Computed values

Formula; Symmetry; System; Theory; Remark; Result
Si0.5Ge0.5(100)-(2×1), with one H on each dimer atom; -; "etch step H(g) → H (on its neighbour Ge), with the surface's Ge-Ge parted (the first reaction of H• near the Si-Ge back bond of (*Ge)(*Si)SiH2; once the site has reacted with 1 H2), at a site where one Ge atom starts bonded to Si at 2.39, Ge at 2.43, Ge at 2.44, Ge at 2.45 Å, 1.22 nm² cell"; r2SCAN+rVV10; one random arrangement of the alloy; length of the new Ge-H bond in the product 1.56 Å
the gas-phase dissociation CH2FCH2F → CH2F + CH2F; -; parent molecule: 1,2-difluoroethane; ωB97M-V//ωB97X-D3(BJ); not checked against measurements; bond dissociation energy at 0 K 3.93 eV
5-layer stack of MoS2 in AbA BaB CbC BaB AbA stacking; -; stacking listed bottom to top, anions in uppercase; DFT (LDA); not checked against measurements; "lattice constant (fixed at the lone layer's) 3.120 Å; electrostatic potential step (vacuum above minus below) 0.0 mV; out-of-plane 2D polarization (positive upward) 0.000 pC/m"
AlN (wurtzite), Dy content 8.33% of cation sites; -; zero stress, single Al44Dy4N48 SQS, monodomain state; DFT-r2SCAN; the same calculation in r2SCAN+rVV10 missed its lab check; "piezoelectric constant d33 6.8 pm/V; piezoelectric constant d31 -2.8 pm/V; piezoelectric constant d15 -2.9 pm/V; piezoelectric constant d33,f of a clamped film (along c) 4.84 pm/V"
a-Si3N4 slab terminated by NH2 (4.3 nm⁻²) and NH (4.3 nm⁻²); -; "tetrakis(dimethylamido)hafnium adsorbed on a full inhibitor layer of CF3COOH (bound by CF3COOH + NH2* → C2O2F3* + NH3; 3.4 per nm²), simulation cell cross-section 1.16 nm²"; transition-state theory on optB88-vdW//r2SCAN+rVV10; "not checked against measurements; one patch of a glass that a learned potential made; the slab has a lower form; with estimated vibrations"; "Arrhenius activation energy of molecular desorption (250 °C) 1.00 eV; log10 of the rate constant of molecular desorption in s⁻¹ (150 °C) 7.2; log10 of the rate constant of molecular desorption in s⁻¹ (250 °C) 9.5; log10 of the rate constant of molecular desorption in s⁻¹ (350 °C) 11.0"
OH-terminated amorphous Al2O3 (7.2 OH nm⁻²); -; reaction O-H* + HfCpCl3 → O-HfCl3* + CpH (HfCpCl3 = trichloro(cyclopentadienyl)hafnium), simulation cell cross-section 1.11 nm²; HSE06-D3(BJ)//r2SCAN+rVV10; "r2SCAN+rVV10 missed its lab check on barriers; a higher saddle may lie on the way; one patch of a glass that a learned potential made; other bonds change too; the slab has a lower form"; transition-state energy (relative to the separated reactants) -0.76 eV
bridged organosilica glass (SiCOH) with 25% CH2 and 75% O bridges (simulated as Si32C16O48H32); -; one HF molecule, TS at the diffusion bottleneck of one supercell, ring containing 9 Si, 3 C and 6 O, centred 1.52 Å from the nearest atom of the undistorted network, closest approach F···H 2.17 Å; r2SCAN+rVV10; the glass is a bond-switching model; "Bader charge of the molecule -0.02 e; bond length in the molecule 0.938 Å; largest displacement of an atom of the glass 1.22 Å; strain energy of the glass 0.19 eV"
(101) surface of α-cristobalite SiO2 with a single-silanol density of 4.9 nm⁻²; -; "O atom (in C6H20HfN3O3Zr; bonded to H, Zr and Hf) of the adsorbed product of the step Zr-O-H* + Hf(NMe2)4 → Zr-O-Hf(NMe2)3* + HNMe2 (earlier: ZrCl4 binds at O-H and loses Cl as HCl, then H2O replaces the grafted group's Cl with OH, releasing HCl (three times)), 0.61 nm⁻² coverage"; r2SCAN on r2SCAN+rVV10 geometries; the product may have lower forms; "Bader charge of O (ground state) -1.34 e; Bader charge of O (with the core hole, counting its charge) -0.86 e; adsorbate's gain of Bader electrons with the core hole (which overstates the charge transfer) 0.14"
tetragonal ZrO2 in P42/nmc with Ce on 6.25% of cation sites, dopants filling adjacent cation planes in sequence, normal to c of the polar phase; -; variable-cell relaxation to zero stress, Zr30Ce2O64 supercell; DFT (LDA); the same calculation in r2SCAN+rVV10 missed its lab check; "mean static permittivity (at fixed strain) 39.3; lowest principal static permittivity (at fixed strain) 21.7; middle principal static permittivity (at fixed strain) 46.7; highest principal static permittivity (at fixed strain) 49.5"
aqueous reaction with reactants CH3C(O)OOH and GeH2(SiH3)2 and products CH3COOH and GeH2(SiH3)(OSiH3); -; pure water as a continuum only, non-dissociated solutes at 1 mol/L; ωB97M-V/C-PCM//B3LYP-D4; checked against only a few measurements; Gibbs energy of reaction at 25 °C -417.9 kJ/mol
water attack on cluster-modeled SiGe (Si(GeH3)3-GeH3) with Si-Ge bond rupture in aqueous solution; -; associative mechanism in pure water, 3 extra explicit H2O, alternative to the lowest-energy path found; r2SCAN-D4/SMD//B3LYP-D4; "this method missed its lab check; ωB97M-V's barriers for Ge and SiGe are far above those from measured etch rates"; Gibbs energy barrier at 25 °C (largest rise from the reactants or any minimum reached first) 129.3 kJ/mol
one Ir atom on free-standing monolayer 1T-SnS2 with two S vacancies, one in each face and as close as they can be; -; where it lands, in a periodic sheet of 46 atoms; r2SCAN+rVV10; -; "highest filled level relative to the vacuum (on the atom's side) -5.91 eV; lowest empty level relative to the vacuum (on the atom's side) -5.42 eV"
titanium carbide (TiC); Fm-3m, No. 225; Zn solute, rich limits from the elemental reference phases or the onset of spontaneous vacancy formation, neglecting secondary compound phases; RPBE on r2SCAN geometries; the same calculation in r2SCAN missed its lab check; "equilibrium activation energy of diffusion by C vacancies, from its most stable site (Ti-rich) 2.51 eV; equilibrium activation energy of diffusion by C vacancies, from its most stable site (C-rich) 3.01 eV"
aqueous [Fe(C3H2O4)2(H2O)2]⁻ ion; -; "octahedral, sextet, ligand bound by 4 carboxyl O; ligand, in any protonation state: malonate"; B3LYP-D4/C-PCM with 12 explicit outer waters; -; "mean bond length from Fe to the ligand's carboxyl O 2.002 Å; mean bond length from Fe to water 2.072 Å; number of hydrogen bonds donated to the outer waters 4; number of hydrogen bonds accepted from the outer waters 7"
tungsten (W); Im-3m, No. 229; Se substituting for W at the unstable stacking fault for 1/2[1-11] slip on (110); DFT-r2SCAN; -; "Bader charge of Se (on the site nearest the fault plane) -0.82 e; distance from Se to its nearest atom (on the site nearest the fault plane) 2.692 Å; Bader charge of Se (far from the fault) -0.75 e; distance from Se to its nearest atom (far from the fault) 2.744 Å; relaxation volume (far from the fault) -0.1 Å³"
Co-doped, O-deficient tetragonal HfO2 (P42/nmc) with Co on 6.25% of cation sites and compensating vacancies on 3.12% of O sites; -; relaxed lattice parameters and positions (zero stress), one Hf30Co2O62 SQS, no configurational averaging; r2SCAN+rVV10; "not checked against measurements; the tetragonal cell is distorted, and is tetragonal only on average"; "shortest edge of the pseudocubic cell 5.054 Å; middle edge of the pseudocubic cell 5.060 Å; longest edge of the pseudocubic cell 5.137 Å"
breakdown of CNH already adsorbed on ruthenium (10-11) into NH* and adsorbed C; -; -; optB88-vdW//rev-vdW-DF2; not checked against measurements; reaction energy (each species adsorbed separately) -1.12 eV
polar orthorhombic Hf0.5Zr0.5O2(001) thin film (space group Pca2_1) with silicon-terminated WSi2(001) top and bottom electrodes shorted together; -; 8 cation planes thick, ordered alloy, tetragonal WSi2 strained to fit the film, abrupt single-domain model, polarization counted from cubic fluorite, at the interface that the polarization points away from; r2SCAN+rVV10; not checked against measurements; "areal density of contacts from the film's Hf to the electrode's W 1.9 per nm²; shortest length of contacts from the film's Hf to the electrode's W 4.00 Å; mean length of contacts from the film's Hf to the electrode's W 4.00 Å"
GaN (wurtzite), Gd content 33.3% of cation sites; -; relaxed lattice parameters and positions (zero stress), one Ga32Gd16N48 SQS, no configurational averaging; DFT-PBEsol; not checked against measurements; "lattice constant a 3.405 Å; lattice constant c 5.347 Å"
rhodium (Rh); Fm-3m, No. 225; free-standing [111] NW (diameter 0.8 nm), 24 atoms/cell, 300 K, I ∥ wire axis; RPBE on rescaled r2SCAN geometries; not checked against measurements; "ballistic conductance (Fermi level shifted by -0.2 eV) 4.62 G₀; ballistic conductance (Fermi level shifted by -0.1 eV) 4.38 G₀; ballistic conductance (Fermi level shifted by +0.1 eV) 5.05 G₀; ballistic conductance (Fermi level shifted by +0.2 eV) 5.32 G₀"
amorphous In-Ga-Zn-O (In:Ga:Zn = 3:1:2); -; "O atom (bonded to 1 In and 3 Zn; 3.95 Å from the defect) at an O vacancy (charge +2; the missing O was bonded to 2 In and 1 Ga; nearest metals In at 2.3 Å, In at 2.4 Å, Ga at 2.6 Å, Zn at 3.4 Å and Ga at 3.5 Å)"; DFT-r2SCAN; "such values missed their lab check; a learned potential made the glass; the sign means little, as η is near 1"; "quadrupole coupling C_Q of ¹⁷O 2.80 MHz; field-gradient asymmetry η 0.96"
Al2Ti; Cmmm; off-center Cl on Ti's site, with the a axis shorter than b; RPBE + defect scattering theory; not checked against measurements; residual resistivity in the dilute limit (averaged over directions) 56.8 μΩ cm per at.%
bare cubic TaN(100), distorted; -; "As atom (in AsH2; bonded to 2 H, and to 2 Ta of the surface) of reacted AsH3 (split into AsH2 (on Ta) and H (on Ta)), coverage 0.65 per nm²"; PBEsol ΔSCF on r2SCAN+rVV10 geometries; "its lab check passed, but had no case like this; the thin slab distorts; the surface is metastable, as it has a lower form; the slab is probably too thin, so it may be 0.4 eV off; its calibration, in a metal, may not carry over; other products may be lower"; core-level As 3d5/2 binding energy (from the Fermi level, calibrated to one measured line) 41.81 eV
W on In's site near the interface of amorphous HfO2 on amorphous In3GaZn2O8; -; 3.0 Å into the amorphous In3GaZn2O8 from interface 1; DFT-HSE06; "one site in one model; the glass itself may hold the carrier; this method missed its lab check"; transition level above valence band of amorphous In3GaZn2O8 (+3/+2) 1.99 eV
amorphous InGaZnO4 quenched at 270 K/ps; -; "H atom (neighbours Ga at 1.61 Å (which has 3 O), Ga at 1.75 Å (4 O); nearest O at 2.67 and 2.72 Å) at an O vacancy holding one H (charge +1; as H on metal; the missing O was bonded to 1 In and 2 Ga; nearest metals Ga at 1.8 Å, Ga at 2.0 Å, In at 2.5 Å, In at 3.2 Å and Zn at 3.2 Å)"; DFT-r2SCAN; "such values missed their lab check, which had only other elements; a learned potential made the glass; includes a lasting rearrangement of the glass"; "quadrupole coupling C_Q of ²H 0.087 MHz; field-gradient asymmetry η 0.30"
amorphous Ta2O5 with 4.7 OH per nm²; -; reaction Ru(dmbd)(CO)3 → Ru(dmbd)(CO)2* + CO (Ru(dmbd)(CO)3 = tricarbonyl(2,3-dimethylbutadiene)ruthenium), 1.27 nm² cell, gas at 10 Pa; transition-state theory on ωB97M-V//r2SCAN+rVV10; "r2SCAN+rVV10 missed its lab check on sticking probabilities; one patch of a glass that a learned potential made; other bonds change too; the slab has a lower form"; "log10 of the net rate per site in s⁻¹, ignoring competing reactions (150 °C) -7.3; log10 of the net rate per site in s⁻¹, ignoring competing reactions (250 °C) -6.1; log10 of the net rate per site in s⁻¹, ignoring competing reactions (350 °C) -5.2; log10 of the net rate per site in s⁻¹, ignoring competing reactions (450 °C) -4.6"
Cu(111) with adsorbed cyclo-CH2CH2CH2CHCH; -; -; r2SCAN+rVV10//rev-vdW-DF2; the same calculation in rev-vdW-DF2 missed its lab check; "adsorption energy (negative if bound) -0.83 eV; formation energy (against CH4(g) and H2(g)) 4.59 eV"
cadmium telluride (CdTe); -; tin dopant on a tellurium site (Sn_Te); r2SCAN+rVV10 with HSE06 band edges; "spin-orbit coupling matters here, and is left out; may be too deep"; "transition level above valence band (+2/0) 0.48 eV; transition level below conduction band (+2/0) 1.10 eV"
GaAs (space group F-43m) doped with 3.4×10²⁰ cm⁻³ S occupying 1.56% of the As sublattice; -; ordered neutral dopants, r2SCAN lattice parameters of the pristine host, site symmetry -43m; DFT-r2SCAN; not checked against measurements; "mean nearest-neighbor distance of S 2.480 Å; displacement of S from the lattice site 0.00 Å; mean nearest-neighbor distance of the replaced atom in the undoped host 2.454 Å"
Ti2CN; I41/amd, No. 141; molybdenum interstitial migration, ordered alloy; DFT-r2SCAN; not checked against measurements; "migration barrier (within the (001) plane) 1.14 eV; migration barrier (in all three dimensions) 1.25 eV; solution energy at the highest saddle (against bulk Mo) 11.12 eV"
bare Co(0001) surface; -; "reaction MoCl5 → MoCl5* (between the inhibitors) at a full inhibitor layer of acetylacetone (enol) (bound by Hacac → C5H7O2* + ½ H2; 2.7 per nm²), simulation cell cross-section 1.47 nm²"; r2SCAN+rVV10; "not checked against measurements; other bonds change too; the inhibitors move aside, over an unknown barrier"; reaction energy (from the separated reactants to the adsorbed products) -1.86 eV
bulk InF3; R-3c; etch reaction InF3(s) + Hhfac(g) → InF2(hfac)(g) + HF(g); rev-vdW-DF2//r2SCAN+rVV10; only r2SCAN+rVV10 has a lab check's verdict; overall reaction energy per atom removed 2.29 eV